[RPBE on r2SCAN geometries] titanium silicide Ti5Si3 (space group P63/mcm, No. 193), Al_i diffusion (remark: not checked against measurements): migration energy along [001] = 2.13 eV, upper bound on the 3D migration barrier = 3.92 eV, formation energy of the highest transition state for Al migration, referenced to bulk Al = 2.97 eV, ΔE (true interstitial − most stable form, on a host atom's site) = 0.53 eV, migration barrier for purely interstitial diffusion, without occupying a host lattice site = 1.60 eV
[RPBE on r2SCAN geometries] WC (space group P-6m2), Ni migration by the interstitial mechanism (remark: not checked against measurements): migration energy in the (001) plane = 3.65 eV, upper bound on the 3D migration barrier = 5.34 eV, formation energy of the highest transition state for Ni migration, referenced to bulk Ni = 9.09 eV